First-principles data

| compound | space group | functional | average distance from Ge to its 6 nearest neighbors [Å] |
|---|---|---|---|
| Pb3GeO8 | Immm | PBEsol | 1.948 |
| SnGe3O8 | Immm | PBEsol | 1.915 |